DFT results

Within r²SCAN ΔSCF on r²SCAN+rVV10 geometries, a surface Zr atom (bonded to 6 O, and to O and C of the adsorbate; 1.3 Å below the adsorbate-free surface's top heavy atom) beside intact adsorbed CO2 on hydroxylated (-111) face of monoclinic-phase ZrO2 bearing 4.5 bridging OH groups per square nanometer (θ = 0.75 nm⁻²) (remark: its lab check passed, but had no case like this; its calibration, in a metal, may not carry over; a bond of the surface opens; less sure for a transition metal in a compound) is found to have a Zr 3d5/2 BE (vs. E_vac of the adsorbate-free surface, one-point calibration to experiment) of 186.50 eV.